First-principles data

When YGa(110) surface in Pm-3m, cubic is calculated with r²SCAN, the surface energy is 1.00 J/m².
We ran Quantum ESPRESSO (B86bPBE-XDM) on the SiH2Cl2 structure and found that its lattice energy is 37.8 kJ/mol and its molar volume is 58.8 cm³/mol.
We ran GGA-PBE on RbRu2P2 in I4/mmm, tetragonal and found that its volume is 21.9 Å³ per atom.
When ThIrP in I4_1md, tetragonal is calculated with r²SCAN, the density is 12.57 g/cm³, the energy above competing phases is -78 meV/atom, the cohesive energy is 6.89 eV/atom and the states at Fermi level is 0.53 per eV per atom.